Calculated properties

optB88-vdW gives In<sub>3</sub>P<sub>2</sub>As [P-3m1, No. 164] (under uniaxial strain of -1% in the [0001] direction) a density of states within about 0.2 eV of the Fermi level of 0.513 states/eV per atom.
HSE03 predicts that ZrTa2Rh9 [P-3m1] (+2% uniaxial strain along [11-20]) has a density of states within about 0.4 eV of the Fermi level of 0.466 states/eV per atom, an energy relative to the unstrained cell of 6.997 meV/atom and a uniaxial stress, positive in tension of 7.602 GPa.
PBEsol predicts that Sr2Zn2In2Al3Ga [C2] has a formation energy of -0.3 eV per atom.
PET-OMAD-S+D3(BJ) (machine-learned potential) predicts that CaHgAsCl [R-3m, No. 166] has an elastic constant C44 of 15.38 GPa and a Poisson's ratio (Hill average) of 0.343.
PBEsol gives BeCu2I4 [I-42m] a volume of 28 Å³ per atom.
HSE12 gives Nb<sub>6</sub>CN<sub>5</sub> [P-31m, No. 162] a calculated band gap of 0.0 eV.
r2SCAN predicts that MgPbSSe [P4/mmm, No. 123] (at the lattice parameters of MgCdSSe) has a density of states within about 0.2 eV of the Fermi level of 0.020 states/eV per atom.
MACE-MPA-0 (machine-learned potential) predicts that Li2Tl2STe3 [C2] has a shear modulus (Hill average) of 8.87 GPa, a Young's modulus (Hill average) of 23.75 GPa, a Poisson's ratio (Hill average) of 0.338, a longitudinal speed of sound in a polycrystal of 2.566 km/s, a transverse speed of sound in a polycrystal of 1.270 km/s and an elastic Debye temperature of 134.2 K.
PBEsol predicts that ordered In<sub>0.75</sub>Al<sub>0.25</sub>As [I-42m, No. 121] (remark: without LO-TO splitting) has a highest zone-center phonon of 338 cm⁻¹.
revPBE0 gives SnSi<sub>5</sub> (tin silicide) [I-4m2, No. 119] (under uniaxial strain of -1.5% in the [001] direction) a calculated band gap of 1.5 eV.
r2SCAN predicts that the V-Cu-Zn compound V<sub>2</sub>Cu<sub>3</sub>Zn [P4/mmm, No. 123] has a phonon-limited resistivity at 300 K of 21 μΩ cm.
HSE06 gives BaTi2O5 [C2] a lowest optical phonon at the zone centre (negative if imaginary) of 69.16 cm⁻¹.